{"formula": "bixbyite indium oxide", "case": "Se dopant on an O site (Se(O)), net spin 0 μB at charge +4 and 1 μB at charge +3", "xc": "DD-r2SCAN", "remark": "it has rearranged away from the named sites; one charge is never the lowest (negative U)", "configuration coordinate displacement ΔQ for the +4/+3 transition [amu^½ Å]": 5.26, "largest shift in atomic position between the relaxed +4 and +3 charge states [angstrom]": 0.39}
{"formula": "wurtzite gallium nitride", "sg": "P6_3mc", "case": "complex of a Sn dopant on a Ga site and H in an interstitial position (Sn(Ga)–H(i)), net spin 1 μB at charge +1 and 0 μB at charge 0, in a metastable form at charge +1", "xc": "r²SCAN", "remark": "one charge is never the lowest (negative U)", "configuration coordinate displacement ΔQ for the +1/0 transition [amu^½ Å]": 1.89, "largest shift in atomic position between the relaxed +1 and 0 charge states [angstrom]": 0.23}
{"formula": "α-alumina", "sg": "R-3c", "case": "Fe in an interstitial position (Fe(i)), net spin 1 μB at charge +3 and 0 μB at charge +2", "xc": "DD-r2SCAN", "remark": "the spin is unsure; a lower electronic state was found", "configuration coordinate displacement ΔQ for the +3/+2 transition [amu^½ Å]": 1.07, "largest shift in atomic position between the relaxed +3 and +2 charge states [angstrom]": 0.07}
{"formula": "hexagonal La2O3", "sg": "P-3m1", "case": "Sc on La's site, net spin 1 μB at charge +1 and 0 μB at charge 0", "xc": "DD-r2SCAN", "configuration coordinate displacement ΔQ for the +1/0 transition [amu^½ Å]": 3.41, "largest shift in atomic position between the relaxed +1 and 0 charge states [angstrom]": 0.14}
{"formula": "beta-gallium oxide", "sg": "C2/m", "case": "Se dopant on an O site (Se(O)), on the O site with 4 Ga neighbours at a mean 2.01 Å, net spin 0 μB at charge +4 and 1 μB at charge +3, in a metastable form at charge +3", "xc": "r²SCAN", "remark": "it has rearranged away from the named sites; one charge is never the lowest (negative U); an unsure charge correction", "configuration coordinate displacement ΔQ for the +4/+3 transition [amu^½ Å]": 3.71, "largest shift in atomic position between the relaxed +4 and +3 charge states [angstrom]": 0.35}
{"formula": "diamond (carbon)", "case": "substitutional Cd (Cd(C)), net spin 1 μB at charge -1 and 0 μB at charge -2", "xc": "HISS", "configuration coordinate displacement ΔQ for the -1/-2 transition [amu^½ Å]": 0.51, "largest shift in atomic position between the relaxed -1 and -2 charge states [angstrom]": 0.03}
{"formula": "monoclinic hafnium oxide", "sg": "P2_1/c", "case": "oxygen divacancy (V(O)–V(O)), on the O site with 4 Hf neighbours at a mean 2.20 Å and the O site with 3 Hf neighbours at a mean 2.08 Å, net spin 0 μB at charge +2 and 1 μB at charge +1, in a metastable form at charge +2", "xc": "HSE06", "remark": "the pair isn't bound at some charges", "configuration coordinate displacement ΔQ for the +2/+1 transition [amu^½ Å]": 2.98, "largest shift in atomic position between the relaxed +2 and +1 charge states [angstrom]": 0.12}
{"formula": "4H-silicon carbide", "case": "complex of a S dopant on a C site and a C interstitial (S(C)–C(i)), on the hexagonal site of C, net spin 1 μB at charge +1 and 0 μB at charge 0, in a metastable form at charge 0", "xc": "HISS", "configuration coordinate displacement ΔQ for the +1/0 transition [amu^½ Å]": 1.89, "largest shift in atomic position between the relaxed +1 and 0 charge states [angstrom]": 0.26}